Formula & Space group & System & Method & Remark & Defect formation enthalpy ΔH_f [eV] \\
\hline
La2Ir4CuAs3 & P-4m2 & neutral As-on-Ir antisite (site 2 of 3), 40-atom cell, from the pure elements & r²SCAN & - & 1.62 \\
BaPtZn3 & I4mm & neutral Zn vacancy (4-fold site), 25-atom cell, from the pure elements & DFT-LDA & doubtful: it includes the strain energy of another functional's geometry & 1.00 \\
Ba2PdAu6Si & R-3m & neutral Pd-on-Au antisite, 30-atom cell, from the pure elements & r²SCAN & - & -0.19 \\
IrRh & P4/mmm & neutral Rh vacancy, 32-atom cell, Ir-rich & r²SCAN & - & 1.93 \\